| compound | symmetry | case | method | formation energy from competing phases (BEEF-vdW) [meV/atom] |
|---|---|---|---|---|
| CsRbPtGe | P3m1 | compare: mixture | BEEF-vdW against the same mixture | 14 |